First-principles data

| Crystal | Symmetry | System | expt. | Method | net magnetic moment μ [μB per atom] |
|---|---|---|---|---|---|
| FeCo₄ intermetallic | C2/m | uniaxial [100] strain of +1% | unstrained Fe0.2Co0.8 (alloy): saturation moment per atom = 1.95 μB | optB88-vdW | 1.8 |